Calculated properties

r2SCAN+rVV10 with independent particles and HSE06's gap, at long wavelengths gives Cs₄ZrTe₃Se (R3c, no. 161) an IPA birefringence Δn(0) in the static limit of 0.044 and an index of refraction n(λ → ∞) at the independent-particle level of 2.13. r2SCAN+rVV10 with independent particles and HSE06's gap, at long wavelengths gives InGa2Se3 (C2/m) an IPA birefringence Δn(0) in the static limit of 0.060 and an index of refraction n(λ → ∞) at the independent-particle level of 2.69. r2SCAN with independent particles and HSE06's gap, at long wavelengths gives Sr₃Al₂O₆ (I4/mmm, no. 139) an IPA birefringence Δn(0) in the static limit of 0.024 and an index of refraction n(λ → ∞) at the independent-particle level of 1.80. Experiment gives Sr3Al2O6 (phase not stated) a refractive index of 1.728 (at 589 nm). r2SCAN with independent particles and HSE06's gap, at long wavelengths predicts that Zr₃O₃N₂ (Cmcm, no. 63) has an IPA birefringence Δn(0) in the static limit of 0.154 and an index of refraction n(λ → ∞) at the independent-particle level of 2.25. r2SCAN with independent particles and G0W0's gap, at long wavelengths gives Ra₂TiSnO₆ (Fm3̄m, no. 225) an IPA birefringence Δn(0) in the static limit of 0.000 and an index of refraction n(λ → ∞) at the independent-particle level of 2.12. r2SCAN with independent particles and HSE06's gap, at long wavelengths gives BaGe(AsO₄)₂ (C2/m, no. 12) an IPA birefringence Δn(0) in the static limit of 0.049 and an index of refraction n(λ → ∞) at the independent-particle level of 1.75. r2SCAN+rVV10 with independent particles and HSE06's gap, at long wavelengths predicts that RbBr₂Cl (Pmc2₁, no. 26) has an IPA birefringence Δn(0) in the static limit of 0.763 and an index of refraction n(λ → ∞) at the independent-particle level of 2.08. r2SCAN with independent particles and HSE06's gap, at long wavelengths predicts that Ca2NBr (R-3m) has an IPA birefringence Δn(0) in the static limit of 0.030 and an index of refraction n(λ → ∞) at the independent-particle level of 2.09. r2SCAN with independent particles and HSE06's gap, at long wavelengths gives K₂Ti₂O₅ (C2/m, no. 12) an IPA birefringence Δn(0) in the static limit of 0.132 and an index of refraction n(λ → ∞) at the independent-particle level of 1.83. r2SCAN+rVV10 with independent particles and HSE06's gap, at long wavelengths predicts that Cu₂ZrCl₆ (Cm, no. 8) has an IPA birefringence Δn(0) in the static limit of 0.187 and an index of refraction n(λ → ∞) at the independent-particle level of 2.03. r2SCAN with independent particles and HSE06's gap, at long wavelengths gives HgZnGeS₄ (I4̄, no. 82) an IPA birefringence Δn(0) in the static limit of 0.057 and an index of refraction n(λ → ∞) at the independent-particle level of 2.42. r2SCAN with independent particles and HSE06's gap, at long wavelengths gives AgNbMoO₆ (Cm, no. 8) an IPA birefringence Δn(0) in the static limit of 0.308 and an index of refraction n(λ → ∞) at the independent-particle level of 2.31.